DFT results

periclase (magnesium oxide), aluminum interstitial defect, q = +1 | DFT-HSE06 | distance from Al to O (the 3 nearest O) 1.79 Å | stretching force constant between Al and O (the 3 nearest O) 13.0 eV/Å² | distance from Al to Mg (the nearest Mg) 2.21 Å | stretching force constant between Al and Mg (the nearest Mg) 16.1 eV/Å²